Calculated properties

W(110) (clean surface), I atom (in I3Ti; bonded to Ti, and to W of the surface) of reacted TiI4 (split into I3Ti (on W) and I (on W)), surface coverage 0.88 nm⁻² by r2SCAN on r2SCAN+rVV10 geometries (remark: other products may be lower) → Bader charge on I in the ground state -0.53 e, Bader charge on I in the core-hole state, including the charge of the hole -0.07 e, number of electrons gained by the adsorbate on core-hole formation from Bader analysis, which overestimates the charge transfer 0.72
hydroxylated anatase TiO₂ (001) facet with 4.7 singly coordinated OH groups per nm², I atom (in I3Ti; bonded to Ti; accepting an H bond from O; one of 3 alike) of the adsorbed product of the step O-H* + TiI4 → O-TiI3* + HI, surface coverage 0.78 nm⁻² by r2SCAN on r2SCAN+rVV10 geometries (remark: the real surface's full reconstruction is left out; the product may have lower forms) → Bader charge on I in the ground state -0.49 e, Bader charge on I in the core-hole state, including the charge of the hole 0.10 e, number of electrons gained by the adsorbate on core-hole formation from Bader analysis, which overestimates the charge transfer 0.20, spread of the I 3d5/2 initial-state shifts across like atoms (highest minus lowest) 0.42 eV